Within MS2, the neutral Hf vacancy (VHf) (site 1 of 2) in HfC in P6<sub>3</sub>mc, #186 (supercell of 32 atoms) is found to have a maximum site-projected spin moment of 0.152 Bohr magnetons.

Within MACE-MPA-0 (machine-learned potential), Sc2In2AlGaN6 in Cm is found to have a bulk modulus K of 129 GPa.